Calculated properties

trinickel phosphide (Ni₃P) (I-4, #82) by r²SCAN => magnetic moment 0.0 μ_B/atom
Sc2Ni2Sn (P4/mbm) by GGA-PBEsol => magnetic moment 0.0 μ_B/atom
TmBi2O4Cl (P4/mmm) by r²SCAN+rVV10 (remark: 4f moments left out) => magnetic moment 0.0 μ_B/atom
rhodium metal (Rh) (Pm-3m, #221) by r²SCAN => magnetic moment 0.0 μ_B/atom